Simulation summary

compound, space group, theory, result
TiW2Cr, F-43m, r2SCAN meta-GGA, nearest-neighbour bond length d(Ti–W) 2.69 Å; nearest-neighbour bond length d(W–Cr) 2.69 Å
VPd5Pt2, Pbam, r2SCAN meta-GGA, nearest-neighbour bond length d(Pd–Pt) 2.68 Å; nearest-neighbour bond length d(V–Pd) 2.69 Å
Sr2TaVO6, I4/m, r2SCAN+U, nearest-neighbour bond length d(Ta–O) 1.98 Å; nearest-neighbour bond length d(V–O) 1.98 Å; nearest-neighbour bond length d(Sr–O) 2.63 Å
Y2GeS5, P2_1/c, r2SCAN meta-GGA, nearest-neighbour bond length d(Ge–S) 2.19 Å; nearest-neighbour bond length d(Y–S) 2.71 Å
Mn8O21, P-1, r2SCAN+U, nearest-neighbour bond length d(Mn–O) 1.55 Å
Na2AuSb, Cmcm, r2SCAN+rVV10, nearest-neighbour bond length d(Au–Sb) 2.67 Å; nearest-neighbour bond length d(Na–Sb) 3.12 Å
Tl2PtBr2Cl2, Pmm2, r2SCAN+rVV10, nearest-neighbour bond length d(Pt–Cl) 2.32 Å; nearest-neighbour bond length d(Pt–Br) 2.43 Å; nearest-neighbour bond length d(Tl–Cl) 3.25 Å
CsK3Au2H6, P-3m1, r2SCAN meta-GGA, nearest-neighbour bond length d(Au–H) 1.71 Å; nearest-neighbour bond length d(K–H) 2.62 Å; nearest-neighbour bond length d(Cs–H) 3.06 Å
Y4CuSe3, I4/mmm, r2SCAN meta-GGA, nearest-neighbour bond length d(Y–Cu) 2.81 Å; nearest-neighbour bond length d(Y–Se) 2.87 Å
C34H26, P-1, r2SCAN+rVV10, nearest-neighbour bond length d(C–H) 1.08 Å; dNN(C–C) 1.35 Å
SrCrF6, Fm-3m, r2SCAN+U, nearest-neighbour bond length d(Cr–F) 1.82 Å; nearest-neighbour bond length d(Sr–F) 2.41 Å
FePuF6, P-1, r2SCAN+U, nearest-neighbour bond length d(Fe–F) 1.92 Å; nearest-neighbour bond length d(Pu–F) 2.27 Å
C3H9ClN4O7, P-1, r2SCAN+rVV10, nearest-neighbour bond length d(H–O) 0.97 Å; nearest-neighbour bond length d(H–N) 1.03 Å; nearest-neighbour bond length d(C–H) 1.09 Å; nearest-neighbour bond length d(O–N) 1.21 Å; dNN(C–C) 1.50 Å; nearest-neighbour bond length d(H–Cl) 2.13 Å
ScZrGe2, Amm2, r2SCAN meta-GGA, dNN(Ge–Ge) 2.66 Å; nearest-neighbour bond length d(Sc–Ge) 2.73 Å; nearest-neighbour bond length d(Zr–Ge) 2.76 Å
Ca2Cu2SbP, P-6m2, r2SCAN meta-GGA, nearest-neighbour bond length d(Cu–P) 2.45 Å; nearest-neighbour bond length d(Cu–Sb) 2.45 Å; nearest-neighbour bond length d(Ca–P) 3.10 Å
Fe5Al, C2/m, r2SCAN meta-GGA, dNN(Fe–Fe) 2.42 Å; nearest-neighbour bond length d(Fe–Al) 2.51 Å
CeNi3, P6_3/mmc, r2SCAN meta-GGA, dNN(Ni–Ni) 2.43 Å; nearest-neighbour bond length d(Ce–Ni) 2.82 Å
Li2InNpO6, R3, r2SCAN meta-GGA, nearest-neighbour bond length d(Li–O) 1.98 Å; nearest-neighbour bond length d(Np–O) 2.01 Å; nearest-neighbour bond length d(In–O) 2.14 Å
Sc4Hf4Zr, C2/m, r2SCAN meta-GGA, nearest-neighbour bond length d(Sc–Zr) 3.04 Å; nearest-neighbour bond length d(Sc–Hf) 3.05 Å; dNN(Hf–Hf) 3.06 Å; dNN(Sc–Sc) 3.06 Å
LaV2O6(IO3), Pbcm, r2SCAN meta-GGA, nearest-neighbour bond length d(V–O) 1.64 Å; nearest-neighbour bond length d(I–O) 1.79 Å; nearest-neighbour bond length d(La–O) 2.43 Å
AgMnO3, Im-3, r2SCAN+U, nearest-neighbour bond length d(Mn–O) 1.96 Å; nearest-neighbour bond length d(Ag–O) 2.02 Å
Zr3TiIn2, Cmmm, r2SCAN meta-GGA, dNN(Ti–Ti) 2.96 Å; nearest-neighbour bond length d(Zr–Ti) 2.99 Å; dNN(In–In) 3.06 Å; nearest-neighbour bond length d(Zr–In) 3.08 Å
LiAgSe, Fddd, r2SCAN meta-GGA, nearest-neighbour bond length d(Ag–Se) 2.49 Å; nearest-neighbour bond length d(Li–Se) 2.59 Å
Rb6CaBr8, R-3, r2SCAN+rVV10, nearest-neighbour bond length d(Ca–Br) 2.91 Å; nearest-neighbour bond length d(Rb–Br) 3.41 Å